Calculated properties

Ca3ZnO4 (Pm-3m)
functional: r²SCAN
remark: doubtful: it includes the strain energy of another functional's geometry
mixing energy relative to CaO and ZnO in the Fm-3m structure: 77.34 meV/atom